compound; symmetry; system; method; long-time d-shell moment in the paramagnet (maximum over sites) [Bohr magnetons]; largest instantaneous d-electron local moment [Bohr magnetons]; quasiparticle mass enhancement factor m*/mb
orthorhombic WCo5; Cmmm; on the lattice of MnCo5; PBEsol+DMFT; 0.347; 1.483; 1.586
orthorhombic Co5B2; Cmmm; -; PBEsol+DMFT; 0.703; 1.600; 1.893